PBEsol gives MnHgF2 (space group C2/m, monoclinic) (+1% biaxial strain parallel to (001)) a largest spin moment on one atom of 4.439 μB, an energy relative to the unstrained cell of 1.014 meV/atom and a mean in-plane stress, positive in tension of 0.891 GPa.
PBEsol gives TiAgCuAl (space group F-43m, cubic) a volume of 14.7 Å³/atom.
SevenNet-l3i5 (machine-learned potential) gives Pb3Zn3S2Se4 (space group P-3m1, trigonal) a volume of 23.5 Å³/atom.
LDA gives MgPbZnSe3 (space group P63mc, hexagonal) (at p = 6 GPa) an electron effective mass of 0.49 m_e.
CHGNet 0.3.0 (machine-learned potential) predicts that Rb2NiPbO4 (space group P2/m, monoclinic) (remark: without LO-TO splitting) has a highest zone-center phonon of 480 cm-1.
LDA predicts that half-Heusler TiNiGe has a volume of 14.2 Å³/atom.
LDA predicts that Sr3Ag2Zn2As4 (space group P-3m1, trigonal) has a theoretical band gap of 0.00 eV.
r2SCAN predicts that rock-salt LaSb has a density of states within about 0.2 eV of the Fermi level of 0.075 states/eV per atom and an energy relative to the P4/mmm structure of -331.3 meV/atom.
PET-MAD-S 1.6 (machine-learned potential) gives YRuIr (space group Imma, orthorhombic) a shear modulus (Hill average) of 50.81 GPa, a Young's modulus (Hill average) of 137.9 GPa, a Poisson's ratio (Hill average) of 0.357, a longitudinal speed of sound in a polycrystal of 4.385 km/s, a transverse speed of sound in a polycrystal of 2.069 km/s and an elastic Debye temperature of 265.4 K.
mBJ gives KTlO (space group C2/m, monoclinic) an electron effective mass of 0.49 m_e.
r2SCAN gives Ti6Al2C (space group Fm-3m, cubic) a lattice constant a of 8.233 Å, a density of 4.203 g/cm³ and a mean distance to the nearest neighbour of 2.280 Å.
B1WC predicts that In5Ga3Te4Se4 (space group P3m1, trigonal) (at p = 4 GPa) has a theoretical band gap of 0.71 eV.
HISS predicts that WCoNi2Ge2 (space group P4mm, tetragonal) has a volume of 13.1 Å³/atom.
LDA predicts that Co2FeNiS6 (space group R3) has a theoretical band gap of 0.00 eV.
r2SCAN predicts that ZrTiMn2Cu8Ga4 (space group I4/mmm, tetragonal) has a magnetic moment of 0.53 μB/atom.
PBEsol gives MoSi2-type HfPd2 a theoretical band gap of 0.00 eV.
rMS-RPBEl predicts that Fe5CoRh2 (space group I4/mmm, tetragonal) ((001) in-plane biaxial strain of -2.25%, no out-of-plane cell relaxation) has a density of states within about 0.2 eV of the Fermi level of 0.496 states/eV per atom, a spin polarisation near the Fermi level of -52.54 % and a largest spin moment on one atom of 2.986 μB.
PET-OMAD-S (machine-learned potential) gives HfZr3P4 (space group P-6m2) a shear modulus (Hill average) of 73.51 GPa, a Young's modulus (Hill average) of 187.4 GPa, a highest zone-centre vibration of the computed cell of 387.4 cm⁻¹, an energy relative to the P3m1 order of -0.171 meV/atom, a Poisson's ratio (Hill average) of 0.275 and a longitudinal speed of sound in a polycrystal of 5.966 km/s.
r²SCAN+rVV10 predicts that PdIn5 (space group P4/mmm, tetragonal) (uniaxial strain ε = -0.75% along [110]) has a volume of 24.6 Å³/atom.
PBEsol+DMFT gives ZnV2O4 (space group I41/amd, tetragonal) (+1% biaxial strain parallel to (100)) a largest lasting moment of a d shell in the paramagnet of 1.911 μB and a largest instantaneous moment of a d shell of 2.138 μB.
r2SCAN predicts that MoAu5 (space group P-62m, hexagonal) (+2% biaxial strain parallel to (0001)) has a volume of 17.6 Å³/atom.
r2SCAN gives HfCrRuAl (space group F-43m, cubic) (+2.4% biaxial strain parallel to (111)) a magnetic moment of 0.75 μB/atom.
HSE06 gives ZnTiP2O8 (space group C2/m, monoclinic) a theoretical band gap of 3.90 eV.
MACE-MPA-0 (machine-learned potential) predicts that TaNb4N5 (space group R-3m) has a formation energy of -0.93 eV/atom.